Calculated properties

Formula	Space group	Method	Result
NiLiRb2H6	P-3m1	DFT (r2SCAN)	ρ 2.83 g/cm3; energy relative to competing phases 22 meV per atom; E_coh 2.45 eV per atom; electronic density of states at the Fermi level N(EF) 0.22 per eV per atom
Lu2Se2ClF	Cmcm	rev-vdW-DF2	net magnetization 0.00 Bohr magnetons per atom
TiBrF3	Cmc21	rev-vdW-DF2	atomic volume 18.6 Å3/atom
TlLiSb2	P4/mmm	r2SCAN+rVV10	fraction of incident solar radiation absorbed by a flat surface 30 %; plasmonic quality factor −ε1/ε2 at 300 nm 1.11
Ir5Sr2B4	Fmmm	r2SCAN, from the optical spectrum	ħω_p (Drude) 3.44 eV
ZrCu2Li2S4	C2/m	DFT (r2SCAN)	electronic dielectric constant 8.18; lowest optical phonon frequency at Γ 62 cm^-1; highest zone-centre vibrational frequency including the LO shift 397 cm^-1; mean polar phonon frequency 95 cm^-1
HgMgSe2	P-4m2	r2SCAN+rVV10	electron density-of-states effective mass 0.12 m_0; minimum directional electron effective mass 0.12 m_0; electron effective mass in the heaviest direction 0.15 m_0; energy of the next band above the CBM at the same k-point, relative to the CBM 2.70 eV; density of states effective mass of holes mdh 1.55 m_0; hole effective mass in the lightest direction 0.77 m_0
Sr3GeSe3S	R3m	at 0 K, r2SCAN+rVV10	max. clamped EO coefficient rij 11.95 pm/V; clamped (n³r)_max 168.3 pm/V; maximum clamped n³r/ε (ε along the applied field) 13.85 pm/V